[r2SCAN + T-matrix] 3C-SiC, Ir_{C}, charge +1 (remark: not checked against measurements; the defect's scattering is probably a little low; a charged defect's resonance can depend on the cell's size): lowest resonant phonon-scattering frequency (sharp or broad, from the scattering phase shifts) = 2.9 THz